{"compound": "a free-standing (101) film of 6 cation layers cut from tetragonal (P42/nmc) HfO2", "system": "indexed on a 3.6 × 3.6 × 5.2 Å cell, bare, doped with 1 Nb for Hf and 1 N for O per 45 Å² cell, dopants in the second cation layer", "method": "r²SCAN+rVV10", "remark": "this method missed its lab check; the doped film is only metastable; the doped film is only metastable with the dopants in the middle", "segregation energy from the film's middle (negative if favorable) [eV per Nb]": -0.115}